First-principles data

formula  symmetry  theory  remark  ΔH_f [eV/atom]
tetragonal As1 Cl1 F4 Fr2 O1  I4mm, no. 107  r²SCAN  -  -2.27
tetragonal O6 Sc2 Sr3  I4/mmm, no. 139  LDA  doubtful: it includes the strain energy of another functional's geometry  -3.49